Simulation summary

With LDA, we obtain for the (110) face of tetragonal Sr₄ZnIn₃ (space group P4/mmm) (t_film = 13.9 Å) an electronic DOS in a window of about ±0.2 eV centered on the Fermi energy of 0.694 states/eV per atom.
Calculations on the (112̄0) face of trigonal Ag₄CuIn (space group P3m1) (t_film = 8.8 Å) with vdW-DF2 (remark: doubtful) yield an electronic DOS in a window of about ±0.2 eV centered on the Fermi energy of 0.428 states/eV per atom.
Calculations on the (100) surface of FeRh2Pt (space group I-4m2) (5.7 Å film) with vdW-DF-C09 yield an electronic DOS in a window of about ±0.2 eV centered on the Fermi energy of 1.570 states/eV per atom, a spin polarization near EF of -0.34 % and a maximum atom-resolved spin moment of 3.304 Bohr magnetons.
With r²SCAN, we obtain for a thin (001)-oriented layer of TiTa₂W₈ (~14 Å thick, indexed on the ordered crystal's axes, outermost W replaced by Nb) an electronic DOS in a window of about ±0.2 eV centered on the Fermi energy of 0.685 states/eV per atom.
Calculations on the (110) face of tetragonal LaRhGe (space group I4₁md) (t_film = 4.6 Å) with BEEF-vdW yield an electronic DOS in a window of about ±0.2 eV centered on the Fermi energy of 0.930 states/eV per atom.
Calculations on the (110) surface of Ti2Fe (space group I4/mmm) (12.5 Å film) with r²SCAN yield an electronic DOS in a window of about ±0.2 eV centered on the Fermi energy of 0.843 states/eV per atom.
With PBEsol, we obtain for the (112̄0) face of rhombohedral Sc₂SbS (space group R3̄m) (t_film = 9.5 Å) an electronic DOS in a window of about ±0.2 eV centered on the Fermi energy of 0.397 states/eV per atom.
Calculations on the (101) surface of Ta4IrCo (space group P4/mcc) (3.9 Å film) with r²SCAN yield an electronic DOS in a window of about ±0.2 eV centered on the Fermi energy of 1.117 states/eV per atom.
With PBEsol, we obtain for 9R Cu an electronic DOS in a window of about ±0.2 eV centered on the Fermi energy of 0.309 states/eV per atom and a ⟨vF⟩ of 9.850 10⁵ m/s.
Calculations on the (110) face of cubic NbW₂Mo (space group F4̄3m) (t_film = 4.5 Å) with r²SCAN (remark: doubtful) yield an electronic DOS in a window of about ±0.2 eV centered on the Fermi energy of 0.834 states/eV per atom.
Calculations on the (001) face of tetragonal RuPt₂ (space group I4/mmm) (t_film = 11.7 Å) with r²SCAN yield an electronic DOS in a window of about ±0.2 eV centered on the Fermi energy of 1.239 states/eV per atom.
With LDA, we obtain for the (101) face of tetragonal SrMnSb₂ (space group P4/nmm) (t_film = 8.1 Å) (remark: not the ground state) an electronic DOS in a window of about ±0.2 eV centered on the Fermi energy of 0.570 states/eV per atom, a spin polarization near EF of 11.84 % and a maximum atom-resolved spin moment of 2.492 Bohr magnetons.
With SG4, we obtain for hexagonal Y₃PtGa₃Sn₂ (space group P6̄2m) an electronic DOS in a window of about ±0.2 eV centered on the Fermi energy of 0.463 states/eV per atom.
With r²SCAN, we obtain for cubic Sc₂RuIr (space group Fm3̄m) an electronic DOS in a window of about ±0.2 eV centered on the Fermi energy of 0.441 states/eV per atom and a ⟨vF⟩ of 7.701 10⁵ m/s.
Calculations on the (100) face of monoclinic Mg₂Au₂Ag₃ (space group C2/m) (t_film = 8.8 Å) with MS0 yield an electronic DOS in a window of about ±0.2 eV centered on the Fermi energy of 0.290 states/eV per atom.
With HSE12s, we obtain for the (001) face of monoclinic Pt₂Pd₅ (space group C2/m) (t_film = 6.1 Å) an electronic DOS in a window of about ±0.2 eV centered on the Fermi energy of 0.930 states/eV per atom.